Simulation summary

Compound  Symmetry  System  Theory  Remark  Result
Mo3S7SnTe  P3m1  Sb_Mo (site 1 of 3), 8.33% Sb substitution  mBEEF  -  DOS within ~0.4 eV of EF 0.129 states/eV per atom
CsNbO8P2  C2/m  Cu_i⁰, 36-atom simulation cell  r²SCAN  -  M_tot per cell 1 μ_B; largest on-site spin moment 0.251 μ_B
La2PdRh  Pm  -  PBEsol  -  S-wave velocity of the polycrystalline material 1.503 km s⁻¹; ΘD (elastic) 176.6 K
(001)-oriented Au3Sn3Sr surface  Pmmn  slab thickness = 9.5 Å  r2SCAN+SOC  doubtful  DOS within ~0.2 eV of EF 0.313 states/eV per atom
HfPd  Cmcm  Pt substituting for Pd, 1 in 12  BEEF-vdW  -  DOS within ~0.4 eV of EF 0.730 states/eV per atom
Cd3Zn2SeTe4  Imm2  (010) surface, 4.4 Å film  HSE06  -  specific surface energy 0.21 J m-2
C6FeN6Sn2  P-3  two-dimensional (2D) nanosheet, 1-layer-thick film  r2SCAN+D3(BJ)  -  CBM depth below vacuum 1.52 eV
CaIn8Ir2Sr  Pmm2  -  LDA  -  calculated VBM–CBM gap 0.00 eV